{"formula": "Cu2O", "sg": "Pn-3m", "case": "Gd on Cu's site", "xc": "DD-RSH-CAM", "remark": "this charge state isn't settled", "nearest-neighbor Gd-O distance (charge state +2) [Å]": 2.17, "Gd dopant offset from the lattice site at q = +2 [Å]": 1.09, "nearest-neighbor Gd-O distance (charge state +1) [Å]": 2.18, "Gd dopant offset from the lattice site at q = +1 [Å]": 1.10}
{"formula": "α-cristobalite SiO2(101) with 4.9 single silanols per nm²", "case": "N atom (in a molecule with no bond to the surface; bonded to 2 C; accepting an H bond from O) of intact adsorbed imidazole, coverage 0.61 per nm²", "xc": "r2SCAN ΔSCF on r2SCAN+rVV10 geometries", "remark": "its lab check passed, but had no case like this", "N 1s core-level binding energy (CLBE, from the surface's pre-adsorption vacuum level, aligned to one measured peak) [eV]": 404.59}
{"formula": "pristine aluminum (111) substrate", "case": "C atom (in CO; bonded to O, and to Al of the surface) of the adsorbed product of the step Ru(dmbd)(CO)3 → Ru(dmbd)(CO)2* + CO* (dmbd = 2,3-dimethylbutadiene), adsorption density 0.91 nm⁻²", "xc": "r2SCAN ΔSCF on r2SCAN+rVV10 geometries", "remark": "its lab check passed, but had no case like this; the product may have lower forms", "C 1s core-electron binding energy (CEBE) from E_F on a scale anchored to one measured line [eV]": 285.72}
{"formula": "amorphous InGaZnO4 (cooled at 3 K/ps)", "case": "O atom (bonded to 2 In, 1 Ga and 1 Zn; 3.45 Å from the defect) at interstitial H (charge -1; as H on metal; nearest metals Zn at 1.6 Å, Zn at 1.8 Å, Ga at 2.8 Å, Ga at 3.0 Å and In at 3.1 Å)", "xc": "DFT (r2SCAN)", "remark": "not checked against measurements; a learned potential made the glass; usually not the lowest form at this charge; without the cell's charged background, about 0.2 eV higher per unit of positive charge; with the core hole its sign may differ", "initial-state O 1s core-level binding energy shift relative to the O average in the defect-free film [eV]": 0.44, "initial-state contribution to the O 1s binding energy shift, referenced to the same atom with no defect present [eV]": 0.06}